| formula | space group | theory | lattice parameter along the a axis [Å] | unit-cell edge length c [Å] | mass per unit volume [g/cm³] | average nearest-neighbor distance [Å] |
|---|---|---|---|---|---|---|
| MnRh4CuGa2 | P4/mmm | PBEsol | 4.195 | 5.953 | 10.61 | 2.572 |